Mg2AgAlS4 in Ama2 by TPSS (remark: doubtful: it includes the strain energy of another functional's geometry) → total-energy difference E − E(ordered I-42m) 36.54 meV per atom
MgAg2GeSe4 in C2 by vdW-DF (remark: doubtful: it includes the strain energy of another functional's geometry) → total-energy difference E − E(ordered I-42m) -20.20 meV per atom
Li2HgBr4 in Ama2 by DFT-PBEsol → total-energy difference E − E(ordered I-42m) 14.10 meV per atom
Cu2ZnSiTe4 in #1 by PBE0 (remark: doubtful: it includes the strain energy of another functional's geometry) → total-energy difference E − E(ordered I-42m) 6.052 meV per atom
Cu2CdGeS4 in #5 by PET-MAD-S 1.6 (machine-learned potential) → total-energy difference E − E(ordered I-42m) 17.93 meV per atom
NaHg2GaS4 in #5 by DFT-PBEsol → total-energy difference E − E(ordered I-42m) 22.99 meV per atom
YLu3Cu4C4 in #25 by r2SCAN+D3(BJ) → total-energy difference E − E(ordered I-42m) -0.673 meV per atom
SnCu3O4 in #38 by BEEF-vdW (remark: doubtful: it includes the strain energy of another functional's geometry) → total-energy difference E − E(ordered I-42m) 23.43 meV per atom